Q: What does r²SCAN+rVV10 give for a dangling bond of O3≡Si• type near the SiO₂/Si₀.₇₅Ge₀.₂₅(110) interface (Si₀.₇₅Ge₀.₂₅ strained to Si) (4.3 Å into the amorphous SiO2 from interface 2, total charge 0, reaction: Si-F + H2O → Si-OH + HF) (remark: one path at one site in one model; not checked against measurements)?
A: The E(initial) w.r.t. isolated passivated site (q = 0) + gas-phase H₂O is -0.07 eV, the relative energy of the transition structure (zero: neutral passivated defect alone + gaseous H₂O) is 1.22 eV and the energy of the final configuration relative to an isolated uncharged passivated centre and one H₂O molecule in vacuum is 0.47 eV.